Computed values

Ti2VAl2 [Amm2] | r²SCAN | average Bader charge of Ti: 0.69 e | average Bader charge of V: -0.10 e | average Bader charge of Al: -0.64 e